Simulation summary

M06-SX predicts that tetragonal Cs<sub>2</sub>CuMnCl<sub>6</sub> (space group I4/mmm, tetragonal) (remark: doubtful) has a maximum atom-resolved spin moment of 4.543 μ_B.
r²SCAN gives Sn<sub>Al</sub> (site 2 of 4) in trigonal In<sub>2</sub>Al<sub>4</sub>As<sub>5</sub>Sb (space group P3m1, trigonal) (1 in 16) a ΔE<sub>sub</sub> of 1.67 eV.
r²SCAN gives Cd6SSe2Te3 (space group C222) a lattice parameter along the a axis of 6.316 Å, a b-axis length of 18.94 Å and a c of 6.280 Å.
AM05 predicts that the (11-20) surface plane of rhombohedral LaNiSi<sub>2</sub> (space group R-3m, rhombohedral) (7.8 Å film) has a near-Fermi-level density of states (DOS, window half-width ≈ 0.2 eV) of 0.420 states/eV per atom.
r²SCAN+SOC gives the (11-20) surface plane of trigonal In<sub>2</sub>Al<sub>2</sub>N<sub>3</sub>P (space group P3m1, trigonal) (5.1 Å film) (remark: doubtful: it includes the strain energy of another functional's geometry) a γ<sub>surf</sub> of 0.79 J/m2.
PET-OMat-S (machine-learned potential) predicts that the (10-10) surface plane of trigonal In<sub>5</sub>AlAs<sub>6</sub> (space group P31m, trigonal) (6.4 Å film) has a γ<sub>surf</sub> of 0.44 J/m2.
MACE-MPA-0 (machine-learned potential) predicts that the (11-20) surface of Na2AgAuTe2 (space group P-6m2) (7.0 Å film) has a γ<sub>surf</sub> of 0.28 J/m2.
GGA-PBEsol predicts that the (100) surface plane of orthorhombic UPb<sub>2</sub> (space group Cmmm, orthorhombic) (9.0 Å film) has an average distance from each atom to its closest neighbor of 2.940 Å, a slab thickness between the outermost nuclei of 7.959 Å and a min. internuclear distance of 2.387 Å.
AK13 gives HfGeO4 (space group I41/a) a calculated largest spacing between adjacent energy levels near the Fermi level of 5.140 eV and a calculated energy gap between occupied and unoccupied states of 5.140 eV.
r²SCAN predicts that the (010) surface plane of monoclinic Y<sub>2</sub>Cr<sub>2</sub>C<sub>3</sub> (space group C2/m, monoclinic) (8.4 Å film) has a work function of 3.52 eV.
PBEsol+SOC predicts that monoclinic MnPd<sub>3</sub>Pt<sub>2</sub> (space group C2, monoclinic) (remark: not the ground state; doubtful: it includes the strain energy of another functional's geometry) has a ΔE<sub>mix</sub> vs. C2/m MnPt<sub>5</sub> and C2/m MnPd<sub>5</sub> of -31.85 meV atom⁻¹.
PET-OMat-S (machine-learned potential) gives Ge substituting for Al in V2Ir3Al (space group P4/mmm) (1 in 4) a ΔE<sub>sub</sub> of 1.66 eV.
N12 predicts that Ca2Cu3NiAs4 (space group P-4m2) has a calculated band-gap energy of 0.00 eV.
HSE gives monoclinic CsRbAuP (space group P2<sub>1</sub>/m, monoclinic) a calculated largest spacing between adjacent energy levels near the Fermi level of 1.357 eV and a calculated energy gap between occupied and unoccupied states of 1.357 eV.
M05-2X gives Ag4HgGe2S7 (space group Cc) a calculated largest spacing between adjacent energy levels near the Fermi level of 4.045 eV and a calculated energy gap between occupied and unoccupied states of 4.045 eV.
PBEsol+D3 predicts that the (11-20) surface plane of rhombohedral Hg<sub>3</sub>ZnTe<sub>4</sub> (space group R3m, rhombohedral) (4.5 Å film) has a calculated direct gap E<sub>g</sub>,dir of 1.891 eV.
r²SCAN+SOC predicts that the (001) surface plane of monoclinic NbPt<sub>2</sub>Pd<sub>6</sub> (space group C2/m, monoclinic) (11.8 Å film) has a work function of 4.96 eV.
mBEEF predicts that the (11-20) surface of Cd3Hg2S2Te3 (space group R3m) (4.4 Å film) has an electron affinity of 3.86 eV.
SG4 predicts that ThAsS (space group P4/nmm) (remark: doubtful) has a near-Fermi-level density of states (DOS, window half-width ≈ 0.4 eV) of 0.407 states/eV per atom.
GGA-PBEsol predicts that V<sub>Y</sub><sup>×</sup> (next to 3 S and 3 Se) in rhombohedral Y<sub>8</sub>PtSe<sub>3</sub>S<sub>4</sub> (space group R-3m, rhombohedral) (64-atom cell) has a near-Fermi-level density of states (DOS, window half-width ≈ 0.4 eV) of 0.426 states/eV per atom.
LDA gives triclinic GaAl<sub>2</sub>PSb<sub>2</sub> (space group P1, triclinic) a calculated energy gap between occupied and unoccupied states of 0.079 eV.
OFR2 predicts that Al<sub>Hg</sub> in cubic Ag<sub>3</sub>Hg (space group Pm-3m, cubic) (1 in 8) has a near-Fermi-level density of states (DOS, window half-width ≈ 0.4 eV) of 0.276 states/eV per atom.
HSE gives orthorhombic Cd<sub>5</sub>S<sub>2</sub>Se<sub>3</sub> (space group Imm2, orthorhombic) a calculated direct gap E<sub>g</sub>,dir of 1.627 eV.
rMS-RPBEl gives V<sub>In</sub><sup>×</sup> (site 2 of 2) in rhombohedral ScInO<sub>3</sub> (space group R3, rhombohedral) (40-atom cell) a cell spin magnetic moment of 3.001 μ_B and a maximum atom-resolved spin moment of 0.650 μ_B.
r²SCAN predicts that the (0001) surface plane of rhombohedral K<sub>4</sub>PdAs<sub>2</sub> (space group R-3m, rhombohedral) (9.2 Å film) has a near-Fermi-level density of states (DOS, window half-width ≈ 0.2 eV) of 0.789 states/eV per atom.
GGA-PBEsol predicts that the (001) surface plane of orthorhombic VW<sub>2</sub>Si<sub>6</sub> (space group C222, orthorhombic) (19.3 Å film) has a work function of 4.39 eV.
GGA-PBEsol predicts that a (101)-oriented film of Hf<sub>2</sub>Ni<sub>2</sub>Ga (about 12 Å thick (on the ordered crystal's own axes)) has a lattice parameter along the a axis of 6.861 Å, a b-axis length of 7.603 Å, an average distance from each atom to its closest neighbor of 2.496 Å and a geometric thickness (center to center of the outermost atoms) of 10.96 Å.
LDA predicts that V3WB8 (space group P6/mmm) (remark: doubtful: it includes the strain energy of another functional's geometry) has an E<sub>f</sub> of -0.64 eV per atom.
LDA predicts that the (010) surface plane of orthorhombic WMoGe<sub>2</sub>Si<sub>2</sub> (space group Amm2, orthorhombic) (6.9 Å film) (remark: doubtful) has a near-Fermi-level density of states (DOS, window half-width ≈ 0.2 eV) of 0.675 states/eV per atom.
PBEsol+DMFT predicts that F<sub>i</sub><sup>×</sup> in rhombohedral CrMn<sub>3</sub>S<sub>6</sub> (space group R-3, rhombohedral) (30-atom cell) has a maximum dynamically screened moment of a d shell in the paramagnetic state of 3.247 μ_B and a highest instantaneous on-site magnetic moment of the d electrons of 3.486 μ_B.
PBEsol+SOC gives the (110) surface plane of cubic Ta<sub>2</sub>WMn (space group Fm-3m, cubic) (6.6 Å film) a near-Fermi-level density of states (DOS, window half-width ≈ 0.2 eV) of 1.048 states/eV per atom, a maximum atom-resolved spin moment of 2.044 μ_B and a highest atom-resolved orbital moment m<sub>L</sub> in absolute value of 0.019 μ_B.
HSE predicts that hexagonal Nb<sub>4</sub>ZnSnC<sub>2</sub> (space group P-6m2, hexagonal) (remark: doubtful: it includes the strain energy of another functional's geometry) has an E<sub>f</sub> of -0.51 eV per atom.